DFT results

1. Sn in hcp Ru at the symmetric tilt grain boundary with boundary plane (101̄3) and rotation axis [12̄10], solute coverage of one atom per 0.67 nm²: PBEsol (remark: only its sign in r2SCAN was checked against measurements) Rice-Wang change in the work of separation per solute atom (negative if embrittling) (solute at its most stable site on either fracture surface) -2.15 eV
2. Mg_Mo at the (112)[11̄0] symmetric tilt grain boundary in C11b MoSi₂, solute coverage of one atom per 0.82 nm²: r2SCAN (remark: not checked against measurements) segregation energy from a substitutional site in bulk MoSi2 (negative if bound) (most stable site) -1.19 eV
3. monoclinic HfO2 (P21/c), W on Hf's site next to interstitial H, charge -1, spin 1, about C1 symmetry, nucleus: O with 3 Hf at 2.15 to 2.19 Å and 1 W at 2.28 Å, 2.28 Å from the atom with the most spin: r2SCAN on HSE06 geometries (remark: in a test radical the isotropic part was over 25% off the all-electron value) isotropic ¹⁷O hyperfine coupling a -11.0 MHz, axial ¹⁷O hyperfine coupling b (A∥ = a + 2b) -2.76 MHz
4. gaseous MoO2(SiHBrCl)Br: ωB97X-D3(BJ) (remark: a species has a lower, rearranged form) dipole moment 0.85 D